Computed values

## PbPdF$_{6}$ (space group R-3)
DFT (r2SCAN) results
maximum local moment m$_{max}$: 1.38 μ_B
magnetization: 0.00 T
ferromagnetic stabilization energy relative to the lowest competing magnetic order: -17.2 meV per magnetic atom

## Na2Be4SiP2 (space group I4/mmm)
DD-RSH-CAM results
theoretical lowest direct band-to-band transition energy minus band gap in DD-RSH-CAM: 0.00 eV